Relaxed structures from a DFT study of Mo(NH)(PF3)2 adsorbed on Mo/N-terminated β-Mo2N(001)

They can include metastable forms and reference structures, such as a clean host or a free molecule. Learned potentials proposed many of the starting structures, and made any amorphous part.

A slab (F6HMo109N55P2), relaxed in rev-vdW-DF2 with the first 108 atoms held:
173
Lattice="12.7318 0 0 0 12.7318 0 0 0 27.5" pbc="T T F"
Mo 2.132 0 6
Mo 6.376 0 6
Mo 10.62 0 6
Mo 2.132 4.244 6
Mo 6.376 4.244 6
Mo 10.62 4.244 6
Mo 2.132 8.488 6
Mo 6.376 8.488 6
Mo 10.62 8.488 6
N 0.01 0 6.094
N 4.254 0 6.094
N 8.498 0 6.094
N 0.01 4.244 6.094
N 4.254 4.244 6.094
N 8.498 4.244 6.094
N 0.01 8.488 6.094
N 4.254 8.488 6.094
N 8.498 8.488 6.094
Mo 0.01 2.122 6.189
Mo 4.254 2.122 6.189
Mo 8.498 2.122 6.189
Mo 0.01 6.366 6.189
Mo 4.254 6.366 6.189
Mo 8.498 6.366 6.189
Mo 0.01 10.61 6.189
Mo 4.254 10.61 6.189
Mo 8.498 10.61 6.189
Mo 2.132 2.122 7.997
Mo 6.376 2.122 7.997
Mo 10.62 2.122 7.997
Mo 2.132 6.366 7.997
Mo 6.376 6.366 7.997
Mo 10.62 6.366 7.997
Mo 2.132 10.61 7.997
Mo 6.376 10.61 7.997
Mo 10.62 10.61 7.997
N 2.132 0 8.091
N 6.376 0 8.091
N 10.62 0 8.091
N 2.132 4.244 8.091
N 6.376 4.244 8.091
N 10.62 4.244 8.091
N 2.132 8.488 8.091
N 6.376 8.488 8.091
N 10.62 8.488 8.091
Mo 0.01 0 8.185
Mo 4.254 0 8.185
Mo 8.498 0 8.185
Mo 0.01 4.244 8.185
Mo 4.254 4.244 8.185
Mo 8.498 4.244 8.185
Mo 0.01 8.488 8.185
Mo 4.254 8.488 8.185
Mo 8.498 8.488 8.185
Mo 0.01 2.122 9.993
Mo 4.254 2.122 9.993
Mo 8.498 2.122 9.993
Mo 0.01 6.366 9.993
Mo 4.254 6.366 9.993
Mo 8.498 6.366 9.993
Mo 0.01 10.61 9.993
Mo 4.254 10.61 9.993
Mo 8.498 10.61 9.993
N 2.132 2.122 10.088
N 6.376 2.122 10.088
N 10.62 2.122 10.088
N 2.132 6.366 10.088
N 6.376 6.366 10.088
N 10.62 6.366 10.088
N 2.132 10.61 10.088
N 6.376 10.61 10.088
N 10.62 10.61 10.088
Mo 2.132 0 10.182
Mo 6.376 0 10.182
Mo 10.62 0 10.182
Mo 2.132 4.244 10.182
Mo 6.376 4.244 10.182
Mo 10.62 4.244 10.182
Mo 2.132 8.488 10.182
Mo 6.376 8.488 10.182
Mo 10.62 8.488 10.182
Mo 0.01 0 11.99
Mo 4.254 0 11.99
Mo 8.498 0 11.99
Mo 0.01 4.244 11.99
Mo 4.254 4.244 11.99
Mo 8.498 4.244 11.99
Mo 0.01 8.488 11.99
Mo 4.254 8.488 11.99
Mo 8.498 8.488 11.99
N 0.01 2.122 12.084
N 4.254 2.122 12.084
N 8.498 2.122 12.084
N 0.01 6.366 12.084
N 4.254 6.366 12.084
N 8.498 6.366 12.084
N 0.01 10.61 12.084
N 4.254 10.61 12.084
N 8.498 10.61 12.084
Mo 2.132 2.122 12.178
Mo 6.376 2.122 12.178
Mo 10.62 2.122 12.178
Mo 2.132 6.366 12.178
Mo 6.376 6.366 12.178
Mo 10.62 6.366 12.178
Mo 2.132 10.61 12.178
Mo 6.376 10.61 12.178
Mo 10.62 10.61 12.178
Mo 2.109 4.265 13.893
N 0.002 8.487 14.026
Mo 2.126 8.56 13.957
N 4.251 12.715 14.039
Mo 10.624 0.023 14.147
N 4.207 4.225 14.143
N 12.72 4.232 14.057
N 8.47 4.25 14.065
N 4.23 8.469 14.094
N 8.485 8.465 14.073
N 0.015 12.725 14.06
Mo 6.39 12.728 14.138
N 8.502 12.724 14.058
Mo 4.259 2.095 14.232
Mo 12.698 2.118 14.25
Mo 6.336 4.293 14.188
Mo 10.621 4.262 14.165
Mo 4.249 6.342 14.233
Mo 12.647 6.358 14.222
Mo 6.332 8.433 14.192
Mo 10.639 8.461 14.172
Mo 4.232 10.618 14.246
Mo 2.129 12.702 14.151
Mo 8.513 2.113 14.255
Mo 8.499 6.361 14.278
Mo 0.065 10.604 14.276
Mo 8.501 10.593 14.259
N 2.003 4.179 15.893
Mo 6.404 10.632 15.947
Mo 0.058 0.007 16.049
Mo 2.245 2.144 16.026
Mo 6.401 2.063 15.953
Mo 10.641 2.101 15.98
Mo 10.637 6.341 15.992
Mo 2.072 6.445 16.011
Mo 2.145 10.587 15.959
Mo 10.621 10.628 15.956
Mo 4.251 12.721 16.02
Mo 8.507 4.156 16.05
Mo 12.643 4.223 16.095
Mo 12.69 8.44 16.055
N 2.11 8.543 16.066
Mo 8.533 8.555 16.06
Mo 8.518 12.698 16.054
Mo 4.418 4.173 16.191
Mo 6.421 6.368 16.157
Mo 4.4 8.437 16.165
N 10.65 0 16.311
N 10.608 8.494 16.332
N 6.485 8.555 16.333
N 2.161 12.696 16.339
N 6.384 12.716 16.322
N 6.474 4.143 16.35
N 10.546 4.213 16.36
P 4.144 6.294 17.377
N 3.296 3.076 17.67
Mo 2.004 4.722 17.826
F 4.163 9.311 17.913
F 7.172 6.354 17.969
F 11.372 6.171 18.308
F 0.209 7.903 18.269
H 3.724 2.55 18.439
P 0.315 6.187 18.451
F 4.283 6.444 19.014
F 0.231 6.343 20.046
